Within PBE, Cs2Ni2Cl3I3 (space group Cm) (-0.5% uniaxial strain along [001]) is found to have a theoretical bandgap energy of 0.73 eV.
SnMgO2 (space group Imma) (+2% biaxial strain in the (001) plane) was studied in HSE06, where its theoretical bandgap energy equals 2.49 eV.